DFT results

## a-InGaZnO$_{4}$ at a low density of 4.75 g/cm³, O atom (bonded to 2 In and 1 Ga; 2.79 Å from the defect) at interstitial H (charge -1; as H on metal; nearest metals In at 1.8 Å, Ga at 3.0 Å, Ga at 3.0 Å, In at 3.0 Å and Zn at 3.1 Å)
HSE06 on r2SCAN geometries results
remark: such values missed their lab check; a learned potential made the glass; usually not the lowest form at this charge
C_Q (e²qQ/h) of ¹⁷O: -3.37 MHz